| crystal | functional | remark | result |
|---|---|---|---|
| surface reaction Mo(OH)* + H* = Mo* + H₂O* on the (110) facet of Mo | rev-vdW-DF2 | the saddle is only one stage's, and another may be higher; DFT didn't follow the whole path | d_TS(Mo-O), breaking bond 2.20 Å; O-H bond length in the transition state (forming bond) 1.27 Å; magnitude of the TS imaginary frequency with the slab atoms held fixed 1292 1/cm; q_Bader(ads) at the TS -0.23 e; change in forward activation energy on including zero-point energy -0.07 eV |
| Mo(NH₂)(OH)* → Mo(NH₂)* + OH* on the Mo/N-terminated β-Mo₂N(001) surface | rev-vdW-DF2 | the program warned about an electronic state | d_TS(Mo-O), breaking bond 2.52 Å; magnitude of the TS imaginary frequency with the slab atoms held fixed 174 1/cm; q_Bader(ads) at the TS -0.54 e; change in forward activation energy on including zero-point energy -0.02 eV |
| elementary step MoO(OH)(ads) + H(ads) → MoO(ads) + H₂O(ads) on tetragonal MoSi₂(112) with Si termination | rev-vdW-DF2 | the saddle is only one stage's, and another may be higher; DFT didn't follow the whole path | d_TS(Mo-O), breaking bond 2.08 Å; O-H bond length in the transition state (forming bond) 1.39 Å; magnitude of the TS imaginary frequency with the slab atoms held fixed 1255 1/cm; q_Bader(ads) at the TS -0.82 e; change in forward activation energy on including zero-point energy -0.07 eV |
| reaction Mo(OH)* → Mo* + OH* on Si-terminated Mo₃Si(110) | rev-vdW-DF2 | - | d_TS(Mo-O), breaking bond 3.62 Å; magnitude of the TS imaginary frequency with the slab atoms held fixed 85 1/cm; q_Bader(ads) at the TS -0.65 e; change in forward activation energy on including zero-point energy 0.02 eV |
| MoO₂Cl* → MoOCl* + O* on the Si-terminated Mo₅Si₃(110) surface | rev-vdW-DF2 | the saddle has no imaginary mode on a rigid slab | d_TS(Mo-O), breaking bond 2.73 Å; q_Bader(ads) at the TS -1.60 e; change in forward activation energy on including zero-point energy -0.04 eV |